Computed values

CaZn7O8 in P3m1, no. 156, (10-10) biaxial strain, ε = +1.5% | PBEsol (remark: without LO-TO splitting) | highest zone-center phonon: 538 cm⁻¹
Sc2TiNb3Mo3Ga3 in Cmm2, no. 35 | r2SCAN | volume: 17.0 Å³ per atom
Y3ScC2S2 in P3m1 | r2SCAN | formation energy: -1.55 eV per atom
Ga5P4Sb in Imm2, +1% biaxial strain in the (100) plane, other dimensions held | PBEsol | lowest optical phonon at the zone centre (negative if imaginary): 55.89 cm⁻¹
Cs2CuPbF6 in Fm-3m, no. 225, keeping the Cs2AgPbF6 lattice | r2SCAN (remark: doubtful: the result may have an error that comes from the set-up or the analysis) | lowest optical phonon at the zone centre (negative if imaginary): -1047 cm⁻¹
lanthanum trialuminide in Pmmn, no. 59 | PBEsol | electron-phonon coupling constant λ: 0.378 | electrons' mean free path at 300 K: 8.013 nm
HfTi2AlC4 in Pmmm, no. 47 | PBEsol (remark: doubtful: two programs disagree under PBEsol; without LO-TO splitting) | highest zone-center phonon: 663 cm⁻¹
pyrite-type magnesium peroxide, (001) biaxial strain, ε = -4.5% | LAK | energy relative to the unstrained cell: 43.59 meV/atom | mean in-plane stress, positive in tension: -16.89 GPa